Simulation summary

1. Cr, (001) film, about 10 Å thick: DFT-PBE (remark: doubtful) unit-cell edge length a 2.846 Å, mean nearest-neighbor separation 2.410 Å, vertical height h between the lowest and highest atoms 8.281 Å
2. ordered Ba₀.₅Sr₀.₅TiO₃ (space group Amm2, orthorhombic), O-site P (site 3 of 3), 4.17% P: DFT-PBE unit-cell edge length a 8.375 Å, b 5.676 Å, c 5.709 Å, mean dopant–neighbour distance over the 2 closest atoms 2.393 Å, relative change in volume per atom 5.138 %
3. hexagonal BaCl₂ (10-10) surface, 13.8 Å film: DFT-PBEsol surface energy γ 0.3 J/m^2
4. SnRb₂BrCl₅ (space group I4mm, tetragonal): DFT-PBE (remark: doubtful) m_h* (harmonic average over directions) 1.533 m₀